r2SCAN+rVV10 predicts that a surface Ta atom (bonded to 3 N, and to O of the adsorbate; 0.1 Å above the adsorbate-free surface's top heavy atom) beside adsorbed atomic O on distorted cubic TaN(100) without adsorbates (surface coverage 0.65 nm⁻²) (remark: the thin slab distorts; the surface is metastable, as it has a lower form; a lower magnetic state wasn't used; a bond of the surface opens) has a d_min(Ta–N) of 2.00 Å, a maximum bond distance r_max(Ta–N) of 2.21 Å and a r(Ta_surf–O_ads) of 1.94 Å.